Calculations on a Mn-on-Cr substitution (site 1 of 2) in Cr$_3$C$_2$ (space group Cmcm) (1/18 substitution) with r2SCAN+rVV10 yield a substitution energy E$_{sub}$ of 0.21 eV.
With MACE-MPA-0 (machine-learned potential), we obtain for a Zn-on-Ga substitution (site 4 of 7) in Ga$_7$AlN$_6$As$_2$ (space group P3m1) (1/21 substitution) a substitution energy E$_{sub}$ of -0.24 eV.
Calculations on a Sb-on-P substitution in H$_6$PNO$_4$ (space group I$\bar{4}$2d) (1/4 substitution) with rSCAN (remark: doubtful: it includes the strain energy of another functional's geometry) yield a substitution energy E$_{sub}$ of 5.06 eV.
Calculations on La substituting for Sc (next to 6 C) in ScAl2CNO (space group R-3m) (1 in 6) with r2SCAN+rVV10 (remark: doubtful: it includes the strain energy of another functional's geometry) yield a substitution energy E$_{sub}$ of 3.58 eV.
With MACE-MPA-0 (machine-learned potential), we obtain for an In-on-Sn substitution in La$_2$Pt$_3$Sn (space group P6$_3$/mmc) (1/6 substitution) a substitution energy E$_{sub}$ of 0.56 eV.
With TM, we obtain for a vanadium-on-W substitution in W$_2$C (space group Pbcn) (1/16 substitution) (remark: doubtful: it includes the strain energy of another functional's geometry) a substitution energy E$_{sub}$ of -1.03 eV.
Calculations on a Se-on-Te substitution in rock-salt GaTe (1/16 substitution) with DFT (r2SCAN) yield a substitution energy E$_{sub}$ of -0.22 eV.
With DFT (r2SCAN), we obtain for a Se-on-O substitution (next to 2 Ti) in Ruddlesden-Popper Sr$_2$TiO$_4$ (space group I4/mmm) (1/20 substitution) a substitution energy E$_{sub}$ of 6.29 eV.
Calculations on an Y-on-Sc substitution in thortveitite-type Sc$_2$Ge$_2$O$_7$ (1/6 substitution) with DFT (r2SCAN) yield a substitution energy E$_{sub}$ of -0.65 eV.
Calculations on cesium at the rubidium position (Cs_Rb) in vacancy-ordered double perovskite rubidium hexachloroplatinate (space group Fm-3m) (substituted fraction x = 1/8) with DFT (r2SCAN) yield a substitution energy E$_{sub}$ of -0.12 eV.
With hybrid DFT (HSE06), we obtain for a N-on-C substitution (site 2 of 8) in Hf$_3$Ta$_4$NbC$_8$ (space group Cm) (1/24 substitution) a substitution energy E$_{sub}$ of -1.35 eV.
Calculations on a Ni-on-Mo substitution in WC-type MoC (1/18 substitution) with hybrid DFT (HSE06) yield a substitution energy E$_{sub}$ of 3.76 eV.
With DFT (PBEsol), we obtain for an In-on-Bi substitution in rhombohedral Ba$_2$BiTaO$_6$ (1/4 substitution) a substitution energy E$_{sub}$ of -1.26 eV.
Calculations on a Pt-on-Pd substitution in NbPdSi (space group Pnma) (1/8 substitution) with DFT (r2SCAN) yield a substitution energy E$_{sub}$ of -0.48 eV.
Calculations on a Sn-on-Se substitution (next to 1 Ti and 2 Zr) in ordered Zr$_{0.5}$Ti$_{0.5}$Se$_2$ (space group P2/m) (1/16 substitution) with SevenNet-0 (machine-learned potential) (remark: doubtful: it includes the strain energy of another functional's geometry) yield a substitution energy E$_{sub}$ of 1.56 eV.
Calculations on a Pt-on-Pd substitution in Cs$_2$PdH$_2$ (space group Pnnm) (1/6 substitution) with DFT (r2SCAN) yield a substitution energy E$_{sub}$ of -0.46 eV.
With DFT (PBEsol), we obtain for a Bi-on-Te substitution (next to 1 Ag and 2 In) in AgIn$_4$AlTe$_8$ (space group P$\bar{4}$2m) (1/16 substitution) a substitution energy E$_{sub}$ of 0.94 eV.
With DFT (r2SCAN), we obtain for a Ba-on-Sr substitution (3-fold site) in Sr$_5$Pd$_2$In (space group Fmmm) (1/20 substitution) a substitution energy E$_{sub}$ of 0.10 eV.
With DFT (r2SCAN), we obtain for a Nb-on-Ta substitution in Ta$_2$Pt$_9$Al (space group P4/mmm) (1/4 substitution) a substitution energy E$_{sub}$ of 0.17 eV.
With SG4, we obtain for a Hg-on-Al substitution (site 1 of 2) in Al$_4$Zr$_2$C$_5$ (space group C2/m) (1/12 substitution) a substitution energy E$_{sub}$ of 5.10 eV.
Calculations on Bi substituting for Ba (site 3 of 3) in Ba4Ta2O9 (space group P63/m) (1 in 8) with SevenNet-l3i5 (machine-learned potential) yield a substitution energy E$_{sub}$ of 5.15 eV.
With BEEF-vdW, we obtain for Al substituting for Si (site 1 of 3) in ZrTi2Pt3Si3 (space group P3m1) (1 in 12) a substitution energy E$_{sub}$ of 0.55 eV.
Calculations on a Rh-on-Lu substitution in LuTaO$_4$ (space group P2/c) (1/4 substitution) with DFT (LDA) (remark: doubtful: it includes the strain energy of another functional's geometry) yield a substitution energy E$_{sub}$ of 8.29 eV.
With N12, we obtain for an Ag-on-Rh substitution in RhPdCuIn (space group F$\bar{4}$3m) (1/8 substitution) (remark: doubtful) a substitution energy E$_{sub}$ of 0.68 eV.
Calculations on a Mo-on-vanadium substitution in VW$_2$GeSi$_5$ (space group I4mm) (1/4 substitution) with optPBE-vdW (remark: doubtful: it includes the strain energy of another functional's geometry) yield a substitution energy E$_{sub}$ of -0.07 eV.
Calculations on an Au-on-Pt substitution in La$_6$Ir$_2$PtNi (space group R3) (1/4 substitution) with MS-B86bl (remark: doubtful: it includes the strain energy of another functional's geometry) yield a substitution energy E$_{sub}$ of 0.75 eV.
Calculations on a Rb-on-Cs substitution in Cs$_2$MoF$_6$ (space group P$\bar{3}$m1) (1/6 substitution) with r2SCAN+D3(BJ) (remark: doubtful: it includes the strain energy of another functional's geometry) yield a substitution energy E$_{sub}$ of 0.04 eV.
With DFT (r2SCAN), we obtain for a Nb-on-Zr substitution (18-fold site) in Zr$_2$Co$_{12}$P$_7$ (space group P$\bar{6}$) (1/4 substitution) a substitution energy E$_{sub}$ of 1.42 eV.
Calculations on a Sb-on-Bi substitution in Sc$_4$BiAs$_2$ (space group P2$_1$/m) (1/4 substitution) with vdW-DF2 (remark: doubtful: it includes the strain energy of another functional's geometry) yield a substitution energy E$_{sub}$ of -0.47 eV.
With PBEsol+D3, we obtain for a Te-on-P substitution in chalcopyrite CdGeP$_2$ (space group I$\bar{4}$2d) (1/16 substitution) (remark: doubtful: it includes the strain energy of another functional's geometry) a substitution energy E$_{sub}$ of 1.01 eV.
Calculations on a Zn-on-Ga substitution in Ti$_2$MoGa$_2$ (space group P4/mbm) (1/12 substitution) with hybrid DFT (HSE06) yield a substitution energy E$_{sub}$ of 1.30 eV.
With DFT (r2SCAN), we obtain for Au substituting for Co (next to 8 Co and 4 Fe) in FeCo2Ni2 (space group I4mm) (1 in 18) a substitution energy E$_{sub}$ of 0.86 eV.